Computed values

- Ti(OiPr)4 adsorbed on Ru(0001), with a quarter layer of O in hcp hollows (2×2), non-dissociative adsorption, θ = 0.57 nm⁻²: r2SCAN+rVV10 net Bader charge on the adsorbate 0.15 e, work function change on adsorption -1.06 eV
- CF4/(2×1)-O/Mo(110) with half a monolayer of threefold-site O, non-dissociative adsorption, θ = 0.89 nm⁻²: r2SCAN+rVV10 net Bader charge on the adsorbate -0.03 e, work function change on adsorption -0.13 eV